We ran DFT (LDA) on HfTiPtS6 in P3m1, no. 156 (remark: doubtful: the gap is so narrow that the bands may be inverted) and found that its harmonic mean of the directional hole effective masses is 1.004 m0.
When L12 NbCo3 is calculated with DFT-PBEsol, the density of states within about 0.2 eV of the Fermi energy is 0.970 states/eV per atom, the average Fermi velocity is 2.659 10⁵ m/s, the direction-averaged Drude plasma frequency is 4.621 eV and the orientation-averaged ρλ product is 8.902 10⁻¹⁶ Ω m².
We ran LDA+SOC on CrCu2Pd in P4/mmm, no. 123 (on the lattice of CrPt2Pd) and found that its calculated energy band gap is 0.0 eV.
We ran DFT-HSE06 on CaAg3Zn2 in Cmmm, no. 65 and found that its density of states within about 0.2 eV of the Fermi energy is 0.406 states/eV per atom.
When Ga2S2Te in I41md, no. 109 is calculated with WC, the volume is 25 Å^3/atom.
We ran PET-OMAD-S (machine-learned potential) on α-silver gallium oxide in R-3m, no. 166 (+2% uniaxial strain along [11-20]) and found that its lowest zone-center optical phonon frequency (negative if imaginary) is 79.92 cm-1.
When HfPt2S6 in R-3, no. 148 is calculated with vdW-DF3-opt2, the volume is 20 Å^3/atom.
When ordered AlP0.25As0.5Sb0.25 in I-42m, no. 121 is calculated with DFT-PBEsol, the bulk modulus K is 70 GPa.
When LiCuAl2O4 in R-3m (2 + 2 superlattice) is calculated with DFT-r2SCAN, the volume is 10 Å^3/atom.
When B2 CoFe in Pm-3m, no. 221 (-1% biaxial strain in the (111) plane) is calculated with DFT-PBEsol (remark: without LO-TO splitting), the maximum zone-center phonon frequency (no LO-TO splitting) is 263 cm-1.
When ordered Sc0.4In0.2Al0.4N in C2/m, no. 12 is calculated with DFT-r2SCAN, the lattice parameter along the a axis is 10.15 Å, the b lattice parameter is 3.106 Å, the c lattice constant is 7.624 Å, the theoretical density is 5.223 g cm⁻³, the average nearest-neighbor distance is 2.094 Å and the β (conventional cell) is 119.6 degrees.
When Hf3Co2Cu in P4/mmm, no. 123 is calculated with DFT-PBEsol, the density of states within about 0.2 eV of the Fermi energy is 0.848 states/eV per atom, the Hill shear modulus is 51.79 GPa, the aggregate Young's modulus Y (VRH) is 140.7 GPa, the C11 is 231.6 GPa, the C12 is 149.2 GPa and the C13 is 123.0 GPa.
We ran DFT-r2SCAN on Sr4IrAu in P4/mmm and found that its lattice parameter along the a axis is 5.219 Å, its c lattice constant is 7.456 Å, its theoretical density is 6.048 g cm⁻³ and its average nearest-neighbor distance is 3.167 Å.
When AgHgBi2As2 in Pm, no. 6 is calculated with DFT-r2SCAN, the density of states within about 0.2 eV of the Fermi energy is 0.344 states/eV per atom.
When Zr6C2O in P-31m, no. 162 is calculated with MACE-MPA-0 (machine-learned potential), the C44 is 51.74 GPa, the Poisson's ratio from the Hill-averaged bulk and shear moduli is 0.291, the speed of sound (longitudinal, polycrystalline) is 5.901 km/s, the polycrystalline transverse sound velocity is 3.206 km/s and the θD from elastic constants is 415.8 K.
When Hf3TaN3 in R3m, no. 160 (on the lattice of Hf3ZrN3) is calculated with optB88-vdW, the density of states within about 0.2 eV of the Fermi energy is 0.467 states/eV per atom.